{"compound": "Hf₂ON₂", "space_group": "Immm", "method": "HSE06", "formation energy [eV per atom]": -2.19}
{"compound": "Mo₄Te₃", "space_group": "P2₁/m", "method": "r2SCAN+rVV10", "net magnetic moment [μB per atom]": 0.00}